Simulation summary

BiNa2Rb in Pmmn, orthorhombic
functional: WC
E_form: -0.44 eV/atom